Compound & Space group & Method & Result \\
\hline
MnSnGeO6 & Pna21 & Boltzmann equation in r2SCAN+U & wave-like tunneling fraction of the lattice thermal conductivity at 300 K from the Boltzmann transport equation with r2SCAN+U 2.73 %; mean relative phonon linewidth at 300 K (BTE, r2SCAN+U) 0.81 % \\
hexagonal LiCo4GaO8 & P63mc & Boltzmann equation in r2SCAN+U & wave-like tunneling fraction of the lattice thermal conductivity at 300 K from the Boltzmann transport equation with r2SCAN+U 0.74 %; ratio of maximum to minimum directional lattice thermal conductivity at 300 K from the Boltzmann transport equation with r2SCAN+U 1.18; lowest directional κ_L at 300 K (r2SCAN+U, phonon BTE) 40.86 W/m-K; mean relative phonon linewidth at 300 K (BTE, r2SCAN+U) 0.43 %; average κ_lat (r2SCAN+U, 300 K) 45.8 W/m-K \\
monoclinic CoAl(BO3)2 & P2/c & Boltzmann equation in r2SCAN+U & wave-like tunneling fraction of the lattice thermal conductivity at 300 K from the Boltzmann transport equation with r2SCAN+U 1.12 %; ratio of maximum to minimum directional lattice thermal conductivity at 300 K from the Boltzmann transport equation with r2SCAN+U 1.17; lowest directional κ_L at 300 K (r2SCAN+U, phonon BTE) 40.41 W/m-K; mean relative phonon linewidth at 300 K (BTE, r2SCAN+U) 0.49 %; average κ_lat (r2SCAN+U, 300 K) 43.7 W/m-K \\
cubic ZnCoAl4O8 & F-43m & Boltzmann equation in r2SCAN+U & wave-like tunneling fraction of the lattice thermal conductivity at 300 K from the Boltzmann transport equation with r2SCAN+U 3.00 %; mean relative phonon linewidth at 300 K (BTE, r2SCAN+U) 0.80 % \\
orthorhombic MgNiTiO(PO4)2 & Pnma & Boltzmann equation in r2SCAN+U & wave-like tunneling fraction of the lattice thermal conductivity at 300 K from the Boltzmann transport equation with r2SCAN+U 36.66 %; mean relative phonon linewidth at 300 K (BTE, r2SCAN+U) 4.14 % \\
monoclinic AlWO4 & C2/m & Boltzmann equation in r2SCAN+U & wave-like tunneling fraction of the lattice thermal conductivity at 300 K from the Boltzmann transport equation with r2SCAN+U 1.47 %; κ_L,max/κ_L,min (r2SCAN+U, 300 K) 2.4; lowest directional κ_L at 300 K (r²SCAN+U) 18.73 W/m-K; r2SCAN+U average phonon linewidth-to-frequency ratio at 300 K 0.9 %; κ_l,avg (300 K, phonon BTE, r2SCAN+U) 32.29 W/m-K \\
rhombohedral Cu2O3 & R-3c & Boltzmann equation in r2SCAN+U & wave-like tunneling fraction of the lattice thermal conductivity at 300 K from the Boltzmann transport equation with r2SCAN+U 0.78 %; mean relative phonon linewidth at 300 K (BTE, r2SCAN+U) 0.81 % \\
Y2Cu2O5 & Pnma & Boltzmann equation in r2SCAN+U & wave-like tunneling fraction of the lattice thermal conductivity at 300 K from the Boltzmann transport equation with r2SCAN+U 7.00 %; mean relative phonon linewidth at 300 K (BTE, r2SCAN+U) 2.40 % \\
MgVSiO4 & Pnma & Boltzmann equation in r2SCAN+U & wave-like tunneling fraction of the lattice thermal conductivity at 300 K from the Boltzmann transport equation with r2SCAN+U 4.00 %; mean relative phonon linewidth at 300 K (BTE, r2SCAN+U) 1.00 % \\
Cs3CuO3 & Pbca & Boltzmann equation in r2SCAN+U & wave-like tunneling fraction of the lattice thermal conductivity at 300 K from the Boltzmann transport equation with r2SCAN+U 49.00 %; mean relative phonon linewidth at 300 K (BTE, r2SCAN+U) 5.10 % \\
monoclinic NiV2O6 & C2/c & Boltzmann equation in r2SCAN+U & wave-like tunneling fraction of the lattice thermal conductivity at 300 K from the Boltzmann transport equation with r2SCAN+U 14.81 %; mean relative phonon linewidth at 300 K (BTE, r2SCAN+U) 2.99 % \\
trigonal BaCoTeO6 & P312 & Boltzmann equation in r2SCAN+U & wave-like tunneling fraction of the lattice thermal conductivity at 300 K from the Boltzmann transport equation with r2SCAN+U 3.00 %; ratio of maximum to minimum directional lattice thermal conductivity at 300 K from the Boltzmann transport equation with r2SCAN+U 1.93; mean relative phonon linewidth at 300 K (BTE, r2SCAN+U) 1.40 % \\